one O atom on free-standing monolayer 1H-MoS2 with two S vacancies, one in each face and as close as they can be
functional: transition-state theory on RPBE-D3(0) on r2SCAN+rVV10 geometries
remark: not checked against measurements; bonds of the sheet break open; only between two bound sites, not for getting free; assumes that the spin changes freely; leaving the opening costs more; rough, by a factor of ten or more; no tunnelling
decadic logarithm of the rate coefficient in s⁻¹ for surmounting the through-sheet barrier from the landing site at 25 °C: -10.0
decadic logarithm of the rate coefficient in s⁻¹ for surmounting the through-sheet barrier from the landing site at 400 °C: 2.9

one Se atom on free-standing monolayer h-BN with a single B vacancy whose 3 rim atoms are replaced by O
functional: transition-state theory on r2SCAN+rVV10
remark: not checked against measurements; bonds of the sheet break open; the atom probably desorbs more easily than it passes; rough, by a factor of ten or more; no tunnelling
decadic logarithm of the rate coefficient in s⁻¹ for surmounting the through-sheet barrier from the landing site at 25 °C: -48.8
log10 k₀ (s⁻¹) for barrier crossing through the sheet from the landing site at 25 °C: 11.6
decadic logarithm of the rate coefficient in s⁻¹ for surmounting the through-sheet barrier from the landing site at 400 °C: -15.1
log10 k₀ (s⁻¹) for barrier crossing through the sheet from the landing site at 400 °C: 11.6

one H atom on free-standing monolayer 1H-MoS2 with two S vacancies, one in each face and as close as they can be
functional: transition-state theory on HSE06-D3(BJ) on r2SCAN+rVV10 geometries
remark: not checked against measurements; only between two bound sites, not for getting free; leaving the opening costs more; rough, by a factor of ten or more; no tunnelling
decadic logarithm of the rate coefficient in s⁻¹ for surmounting the through-sheet barrier from the landing site at 25 °C: 6.4
decadic logarithm of the rate coefficient in s⁻¹ for surmounting the through-sheet barrier from the landing site at 400 °C: 10.2

system of one O2 molecule and an unsupported graphene layer with a benzene-like C6 unit cut out and each of the 6 rim atoms functionalized with one H
functional: transition-state theory on RPBE-D3(0) on r2SCAN+rVV10 geometries
remark: not checked against measurements; the gas may also react with the sheet; rough, by a factor of ten or more; no tunnelling
common logarithm of the passage rate in s⁻¹ through one opening from gas at 1 bar and 25 °C: -11.2
common logarithm of the passage rate in s⁻¹ through one opening from gas at 1 bar and 400 °C: -2.3